{"compound": "NaC", "space_group": "Fm-3m", "method": "PET-OMat-S (machine-learned potential)", "total energy with respect to the I41/acd structure [meV atom⁻¹]": 2240}